{"compound": "reaction Ru(Me-amd)2(CO)2* + O* → Ru(Me-amd)2(CO)* + CO2* on Ru(10-15)", "system": "Me-amd: N,N'-dimethylacetamidinate", "method": "rev-vdW-DF2", "remark": "this method missed its lab check; only an estimate, as no saddle converged", "Ea relative to separately adsorbed reactants [eV]": 2.06}
{"compound": "Rh(acac)3* decomposition to Rh(CH3C(O)CHC(CH2)O)(acac)2* and H* over Rh(111)", "system": "acac: acetylacetonate", "method": "harmonic transition-state theory on r2SCAN+rVV10//rev-vdW-DF2", "remark": "the same calculation in rev-vdW-DF2 missed its lab check on barriers; the slab's lower magnetic state isn't used", "log10(k1/s⁻¹), forward step, T = 200 °C": 10.7, "log10(k1/s⁻¹), forward step, T = 300 °C": 11.1, "log10(k1/s⁻¹), forward step, T = 400 °C": 11.4, "log10 of the reverse rate constant in s⁻¹ at 300 °C, per site at unit coverages": -2.7, "base-10 logarithm of the reactive sticking coefficient at 300 °C": 0.0}
{"compound": "surface reaction Co(TMEDA)Cl2(ads) + Al(CH3)2(ads) → Co(TMEDA)Cl(ads) + Al(CH3)2Cl(ads) on CoAl(110) with Al/Co termination", "system": "tmeda: tetramethylethylenediamine", "method": "optB88-vdW//rev-vdW-DF2", "remark": "this method puts whole depositions too far uphill", "reaction energy at infinite separation of the adsorbed species [eV]": -0.78}
{"compound": "gas-phase dissociation CoH(chd) → Co(chd) + H", "system": "chd: 1,3-cyclohexadiene", "method": "PBE0-D3(BJ)//ωB97X-D3(BJ)", "remark": "not checked against measurements; a ground state's spin is unsure", "dissociation energy at 0 K [eV]": 3.01}
{"compound": "step in which adsorbed CH3C(CH2)N and adsorbed O react to give adsorbed CH3C(CH)N and adsorbed OH on Mo(111)", "method": "r2SCAN+rVV10//rev-vdW-DF2", "remark": "not checked against measurements", "reaction energy at infinite separation of the adsorbed species [eV]": -0.06}
{"compound": "the reaction SiClCH2CHCH2* → CH2CHCH2* + SiCl* on Ni-terminated δ-Ni2Si(100) (axes b < a < c)", "method": "harmonic transition-state theory on rev-vdW-DF2", "remark": "this method missed its lab check on barriers; the surface itself rearranges", "log10(k1/s⁻¹), forward step, T = 200 °C": 6.0, "log10(k1/s⁻¹), forward step, T = 300 °C": 7.3, "log10(k1/s⁻¹), forward step, T = 400 °C": 8.2, "log10 of the reverse rate constant in s⁻¹ at 300 °C, per site at unit coverages": 7.1}
{"compound": "wurtzite ZnO", "space_group": "P6_3mc, no. 186", "system": "complex formed by O-site N and O-site N, charge +1, spin 1/2, about C1 symmetry, nucleus: N with 1 N at 1.18 Å and 2 Zn at 2.10 to 2.11 Å, part of the defect, 1.18 Å from the atom with the most spin", "method": "r2SCAN on HSE06 geometries", "remark": "this charge is never the stable one; in a test radical the isotropic part was over 25% off the all-electron value", "¹⁴N isotropic hyperfine coupling constant [MHz]": 13.1, "b(¹⁴N) in A∥ = a + 2b [MHz]": 19.9}
{"compound": "TaNI3 adsorbed on the N-terminated (10-11) surface of ε-TaN", "method": "optB88-vdW//rev-vdW-DF2", "remark": "the same calculation in rev-vdW-DF2 missed its lab check; some starts fell apart, so it may be short-lived", "formation energy taking Ta(s), HI(g), NH3(g) and H2(g) as the reference states [eV]": -7.83}
{"compound": "gaseous PO2H", "system": "name: hydridodioxophosphorus", "method": "PBE0-D3(BJ)//ωB97X-D3(BJ)", "remark": "not checked against measurements", "vertical ionization potential [eV]": 12.68, "adiabatic ionisation energy [eV]": 12.23, "electron affinity E(optimized neutral) − E(optimized anion) [eV]": 1.32, "VDE of the anion [eV]": 2.33}
{"compound": "ferroelectric NbLiO3", "system": "interstitial Cr", "method": "r²SCAN", "remark": "a lower state may be missing", "N_unpaired (q = +2)": 2, "local magnetic moment on the Cr atom in charge state +2, within its PAW sphere [μB]": 2.17}
{"compound": "Ti(CH3)Cl3(a) + H(a) → Ti(CH3)Cl2(a) + HCl(a) on C54 TiSi2(111) (Si-terminated)", "method": "harmonic transition-state theory on r2SCAN+rVV10//rev-vdW-DF2", "remark": "the same calculation in rev-vdW-DF2 missed its lab check on barriers; a pose that displaces a surface atom is lower", "log10 of the reverse rate constant in s⁻¹ at 300 °C, per site at unit coverages": 10.4}
{"compound": "2×1-reconstructed Si(100) slab with both atoms of every dimer singly H-terminated", "system": "C atom (in C13H17HfO; bonded to H, 2 C and Hf; one of 8 alike) of the adsorbed product of the step Si-H* + Hf(MeCp)2Me(OMe) → Si-Hf(MeCp)2(OMe)* + CH4, adsorbed at an areal density of 0.85/nm²", "method": "r2SCAN ΔSCF on r2SCAN+rVV10 geometries", "remark": "not checked against measurements; the product may have lower forms", "core-level C 1s binding-energy shift (relative to C bonded to H, 2 C and Hf in gaseous Hf(MeCp)2Me(OMe), 1.42, 1.42 and 2.50 Å from its heavy neighbours) [eV]": -0.25, "initial-state part of the C 1s shift (relative to C bonded to H, 2 C and Hf in gaseous Hf(MeCp)2Me(OMe), 1.42, 1.42 and 2.50 Å from its heavy neighbours) [eV]": 1.06, "final-state (screening) part of the C 1s shift (relative to C bonded to H, 2 C and Hf in gaseous Hf(MeCp)2Me(OMe), 1.42, 1.42 and 2.50 Å from its heavy neighbours) [eV]": -1.31}
{"compound": "gas-phase dissociative ionization e⁻ + Mo(CO)4(NMe3) → Mo(CO)3(NMe3)⁺ + CO + 2 e⁻", "method": "r2SCAN-D4//ωB97X-D3(BJ)", "remark": "not checked against measurements", "minimum energy thermochemically required for the reaction at 0 K [eV]": 8.74}
{"compound": "reaction Zr(N(CH3)2)2(Cp)* → Zr(N(CH3)2)(Cp)* + N(CH3)2* on Si-terminated ZrSi2(021) (axes c < a < b)", "method": "harmonic transition-state theory on optB88-vdW//rev-vdW-DF2", "remark": "the same calculation in rev-vdW-DF2 missed its lab check on barriers; the barrier may be far too high, as the path may not begin at the reactant's lowest pose", "log10(k1/s⁻¹), forward step, T = 200 °C": 9.6, "log10(k1/s⁻¹), forward step, T = 300 °C": 10.2, "log10(k1/s⁻¹), forward step, T = 400 °C": 10.7, "log10 of the reverse rate constant in s⁻¹ at 300 °C, per site at unit coverages": 3.3}
{"compound": "CH3 adsorbed on Pt(111)", "system": "in-plane cell area 1.29 nm²", "method": "r2SCAN+rVV10//rev-vdW-DF2", "ΔE_ads per adsorbate (mean, 0.8 nm^-2, negative = exothermic) [eV]": -2.25, "ΔE_ads per adsorbate (mean, 3.1 nm^-2, negative = exothermic) [eV]": -2.22, "ΔE_ads per adsorbate (mean, 4.7 nm^-2, negative = exothermic) [eV]": -2.20, "ΔE_ads per adsorbate (mean, 6.2 nm^-2, negative = exothermic) [eV]": -2.17, "ΔE_ads per adsorbate (mean, 7.8 nm^-2, negative = exothermic) [eV]": -2.08, "ΔE_ads per adsorbate (mean, 9.3 nm^-2, negative = exothermic) [eV]": -1.94}
{"compound": "gas-phase reaction Co(EtCp)2 → Co(EtCp)(CH3) + cyclo[C(CH2)CHCHCHCH]", "method": "rev-vdW-DF2//PBE0-D3(BJ)", "remark": "the same calculation in ωB97M-V missed its lab check on main-group barriers; the saddle lies below the separated products; a ground state's spin is unsure; a bond opens before this saddle, over an unknown barrier; the products need a change of spin", "ΔH‡_298 (single step) [kJ/mol]": 232.4}
{"compound": "Ru-Al compound RuAl", "space_group": "Pm-3m, no. 221", "system": "(320) surface, miscut from (110), not reconstructed, second most favorable edge in PBEsol at the middle of the chemical potential range, most undercoordinated atom Ru with 8 neighbors, 0.5 Al atoms per period short of the bulk-plus-terrace count", "method": "RPBE on rescaled PBEsol geometries", "remark": "not checked against measurements", "E_vac − EF [eV]": 4.38}
{"compound": "surface reaction SiH3SiH_ads → SiH3_ads + SiH_ads on tetragonal WSi2(112), Si termination", "method": "optB88-vdW//rev-vdW-DF2", "remark": "not checked against measurements", "reaction energy at infinite separation of the adsorbed species [eV]": -0.30}
{"compound": "α-quartz SiO2", "space_group": "P3_221, no. 154", "system": "O-site S, net spin moment: 1 μB for charge +1, 0 μB for charge 0", "method": "DD-r2SCAN + one-dimensional multiphonon theory with HSE06 coupling", "remark": "such values missed their lab check badly, and real capture can be far faster", "direct non-radiative multiphonon capture cross-section for holes at room temperature, defect initially in charge state 0 [cm²]": 7.2e-23}
{"compound": "Mg-Ta co-doped wurtzite AlN with 16.7% Mg and 8.33% Ta on the cation sites", "system": "(0001) thin film, in-plane biaxial strain +3%, one Al36Mg8Ta4N48 quasirandom supercell, homogeneous ferroelectric switching along the path through the planar h-BN-like configuration", "method": "GGA-PBEsol", "remark": "the same calculation in r2SCAN+rVV10 missed its lab check; real films switch at far lower fields", "intrinsic coercive field from max. dE/dP along the path, forward switching [MV/cm]": 12.1, "intrinsic Ec from the steepest slope of the path (backward) [MV/cm]": 10.7}
{"compound": "hydroxylated m-HfO2(001) (7.6 bridging OH nm⁻²)", "system": "etch step *Hf + *OH + HF(g) → *Hf-F + H2O(g) (HF turning OH into H2O), surface area of 1.06 nm² per cell", "method": "r2SCAN+rVV10", "d(Hf–F) of the new bond in the product [Å]": 2.18}
{"compound": "polar orthorhombic (Pca21) HfO2 with Gd on 6.25% of the cation sites and compensating vacancies on 1.56% of the O sites", "system": "(111) film at +1% biaxial strain, one quasi-random Hf30Gd2O63 cell, single domain, axis 1 the long one and 3 along the polarization as counted from fluorite", "method": "r²SCAN", "remark": "not checked against measurements", "substrate-clamped piezoelectric constant d33,f in the out-of-plane direction [pm/V]": -1.63}
{"compound": "monoclinic Ga2O3", "system": "complex formed by Ga-site Ti and O-site N, ground-state structure at each charge state q", "method": "HSE", "remark": "the pair may not be bound; the supercell may bias an open shell's anisotropy; not checked against measurements", "dE_f/dε_∥ ((001) biaxial strain, tension positive, charge state +1, EF = E_VBM) [meV/%]": -84, "slope of defect formation energy vs. tensile strain, uniaxial stress along [100], charge +1, Fermi level at the valence band edge [meV/%]": -28}
{"compound": "pair of neutral Ca and Re atoms in vacuum", "system": "for the lowest-energy unrestricted determinant found", "method": "scalar-relativistic ωB97M-V", "remark": "unlike r2SCAN's", "N↑ − N↓ at 2.4 Å separation": 5}
{"compound": "InGaZnO4 in the amorphous state", "system": "Zn atom (bonded to 4 O at 1.91 to 2.05 Å), undefected host, quenched structure no. 8", "method": "HSE06 on r2SCAN geometries", "remark": "such values missed their lab check; a learned potential made the glass", "⁶⁷Zn quadrupole coupling C_Q (eQV_zz/h) [MHz]": 21.4}
{"compound": "(2×1) phase of H-covered Si(001)", "system": "reaction SnCl4(g) + H* → SnCl3* + HCl(g) (exchange with a surface group; the two bonds swap partners) at a surface Ge atom next to Si, A = 2.36 nm² per surface cell", "method": "r2SCAN+rVV10", "new Sn-Ge bond length in the product [Å]": 2.61}
{"compound": "an interstitial O2 molecule in amorphous In-Ga-Zn oxide (In:Ga:Zn = 5:1:6)", "system": "at a site beside a void where it rests at charge 0 as a triplet O2 molecule, with O bonded to no metal, and O bonded to no metal, Fermi level at the conduction band minimum, against O2 gas", "method": "HISS", "remark": "a learned potential made the glass; not checked against measurements, and a related check on crystals missed; without dispersion; one site in one model", "E_f (q = 0) [eV]": 1.29, "E_f (q = -1) [eV]": -0.03}
{"compound": "amorphous InGaO_x (In/Ga = 1/5)", "system": "Ga atom (bonded to 5 O; 3.67 Å from the defect) at an O vacancy (charge 0; the missing O was bonded to 1 In and 3 Ga; nearest metals Ga at 1.3 Å, In at 2.2 Å, Ga at 2.4 Å, Ga at 3.0 Å and In at 3.5 Å)", "method": "LAK on r2SCAN geometries", "remark": "such values missed their lab check; a learned potential made the glass", "⁷¹Ga quadrupole coupling constant (C_Q) [MHz]": -20.0}
{"compound": "C–H bond cleavage in EtCpH* to give (EtCp)* and H* over Ir(111)", "system": "EtCpH: 1-ethylcyclopentadiene", "method": "RPBE//rev-vdW-DF2", "forward activation barrier from the adsorbed reactant [eV]": 0.71, "TS energy vs. gas-phase reactant [eV]": 0.05}
{"compound": "gas-phase dissociation SnMe2(OMe)⁻ → SnMe(OMe)⁻ + CH3", "method": "ωB97M-V//ωB97X-D3(BJ)", "remark": "not checked against measurements", "fragmentation energy at 0 K [eV]": 2.54}
{"compound": "alpha-Al2O3", "space_group": "R-3c", "system": "Cl on O's site next to interstitial H, charge +1, spin 1/2, about C1 symmetry, nucleus: O with 4 Al at 1.78 to 1.97 Å, 2.09 Å from the atom with the most spin", "method": "r2SCAN on HSE06 geometries", "remark": "this charge is never the stable one; in a test radical the isotropic part was over 25% off the all-electron value", "¹⁷O isotropic hyperfine coupling constant [MHz]": -33.6, "oxygen-17 anisotropic hyperfine constant b, defined by A∥ = a + 2b [MHz]": -9.67}
{"compound": "gaseous CF2ClBr", "system": "name: bromochlorodifluoromethane", "method": "ωB97M-V//ωB97X-D3(BJ)", "RMS radius of the excess-electron orbital in the relaxed anion [Å]": 2.0}